Simulation summary

r²SCAN gives tricopper antimonide in Fm3̄m a net spin moment of 0.00 μB/atom.